## gaseous Mo(CO)5(PH3), name: pentacarbonyl(phosphine)molybdenum
binary-encounter-Bethe (BEB) theory on Hartree-Fock orbitals with an ωB97M-V threshold results
remark: not checked against measurements; Hartree-Fock's electronic state may differ from DFT's
total electron ionization cross section at 50 eV: 20.6 Å²
total electron ionization cross section at 70 eV: 22.5 Å²
total electron ionization cross section at 100 eV: 22.5 Å²
total electron ionization cross section at 200 eV: 18.6 Å²
total electron ionization cross section at 500 eV: 11.4 Å²
total electron ionization cross section at 1000 eV: 7.00 Å²